Computed values

Within PBEsol, tetragonal Al5RhTi (P4/mmm) is found to have an average DOS within approximately ±0.4 eV of the Fermi level of 0.403 states/eV per atom.

Within SCAN+rVV10, the (110) surface of CaBiO2Cl (P21/m) (10.2 Å film) is found to have a calculated minimum direct band gap of 3.438 eV.

zinc-blende ZnSe (F-43m) was studied in DD-r2SCANH, where its calculated widest band gap in the vicinity of the Fermi level equals 2.901 eV and its calculated energy gap between occupied and unoccupied states equals 2.901 eV. Measurements on ZnSe (F-43m) find a band gap of 2.71 eV (zincblende, 300 K).

Within LDA, a tungsten-for-titanium substitution in tetragonal MgPt6Ti (P4/mmm) (substituted fraction x = 1/4) is found to have an average DOS within approximately ±0.4 eV of the Fermi level of 0.542 states/eV per atom.

Within mBEEF, a neutral vacant silicon site in orthorhombic MoNbSi (Pnma) (24-atom cell, μi = μi(pure element)) (remark: doubtful: it includes the strain energy of another functional's geometry) is found to have a formation energy of 3.11 eV.

orthorhombic Cd2MgSSe2 (Immm) was studied in PET-OMat-S (machine-learned potential) (remark: without LO-TO splitting), where its highest-frequency Γ mode without LO–TO splitting equals 213 cm-1.

Within r2SCAN, a carbon-for-boron substitution in tetragonal B2Fe5Si (I4/mcm) (substituted fraction x = 1/8) is found to have an average DOS within approximately ±0.4 eV of the Fermi level of 0.531 states/eV per atom, a spin polarisation in the vicinity of the Fermi level of -42.44 %, a total spin magnetic moment of the cell of 45.2 μ_B and a largest local magnetic moment (spin contribution) of 2.635 μ_B.

Within TM, a neutral silver-on-indium antisite defect (site 2 of 2) in tetragonal AgIn2NaTe4 (I-4) (32-atom cell, μi = μi(pure element)) (remark: doubtful: it includes the strain energy of another functional's geometry) is found to have a formation energy of 2.12 eV.

Within r2SCAN, tetragonal CoCrIr2 (P4/mmm) (remark: doubtful) is found to have a calculated band gap of 0.00 eV.

Within r2SCAN+rVV10, Si (P2221) is found to have a calculated widest band gap in the vicinity of the Fermi level of 0.992 eV and a calculated energy gap between occupied and unoccupied states of 0.992 eV. Measurements on Si (diamond, Fd-3m) find a band gap of 1.11 eV (298 K).

Within PBEsol, orthorhombic Sc2Si3 (Fdd2) is found to have an average DOS within approximately ±0.4 eV of the Fermi level of 0.384 states/eV per atom.

The (1 0 0) face of tetragonal In2Ir2La (I4/mmm) (d_slab = 6.4 Å) was studied in r2SCAN, where its work function Φ equals 4.04 eV.